Compound	Symmetry	Functional	Result	observed
Sc2SeS2	C2/m	r2SCAN meta-GGA	crystal density 3.46 g/cc; energy relative to competing phases 29 meV/atom; E_coh 5.39 eV per atom	-
RuIr2	P-3m1	r2SCAN meta-GGA	crystal density 19.23 g/cc; energy relative to competing phases 23 meV/atom; E_coh 6.87 eV per atom; density of states at the Fermi level 0.89 per eV per atom	-
Rh4In3Ga	Im-3m	r2SCAN+rVV10	crystal density 10.99 g/cc; energy relative to competing phases 51 meV/atom; E_coh 4.82 eV per atom; density of states at the Fermi level 0.56 per eV per atom	-
LiNiNbO4	P4322	r2SCAN+U	crystal density 4.87 g/cc; energy relative to competing phases 45 meV/atom	-
PbCu2O2	C2/c	r2SCAN+U	crystal density 8.06 g/cc; energy relative to competing phases 1 meV/atom	-
ThRh4Zn3	R-3m	r2SCAN meta-GGA	crystal density 11.14 g/cc; energy relative to competing phases 33 meV/atom; E_coh 4.62 eV per atom; density of states at the Fermi level 0.38 per eV per atom	-
Pr6IrO12	R-3	r2SCAN meta-GGA	crystal density 6.90 g/cc; energy relative to competing phases -7 meV/atom	-
Tb2Fe5Co12	R-3m	r2SCAN meta-GGA	crystal density 8.81 g/cc; energy relative to competing phases 87 meV/atom; density of states at the Fermi level 0.79 per eV per atom	-
barium pyroarsenate (Ba2As2O7)	P-1	r2SCAN meta-GGA	crystal density 4.87 g/cc; energy relative to competing phases -5 meV/atom; E_coh 4.98 eV per atom	-
In2TeS2	I41md	r2SCAN+rVV10	crystal density 4.52 g/cc; energy relative to competing phases 35 meV/atom; E_coh 3.41 eV per atom	-
In2Te	P-3m1	HSE06+D3	crystal density 6.90 g/cc; energy relative to competing phases 45 meV/atom	In2Te (phase not stated): density 6.47 g/cm³
Ni2V4O9	P1	r2SCAN+U	crystal density 5.19 g/cc; energy relative to competing phases 22 meV/atom	-